Simulation summary

Formula, Symmetry, Case, Theory, Remark, Bader charge of Al (ground state) [e], Change in the Bader charge of Al (from the perfect crystal) [e]
alpha-Al2O3, "R-3c, no. 167", "C at an interstitial site, charge +4, atom: Al with 5 O at 1.70 to 2.01 Å and 1 C at 2.18 Å, 2.2 Å from the defect", r2SCAN, "metastable, as the same atoms form a lower defect", 2.49, -0.02